Computed values

crystal; space group; theory; result
triclinic LaNiO2(O2); P-1; r²SCAN+U; "size of the Ni NMR quadrupolar coupling C_Q 36.7 MHz; highest ν_NQR(Ni) 18.6 MHz"
orthorhombic FrMnFeF6; Imma; r²SCAN+U shifted to the HSE06 gap; "index of refraction along a at a wavelength of 589 nm 1.73; refractive index n_b at 589 nm 1.61; n_c(589 nm) 1.87"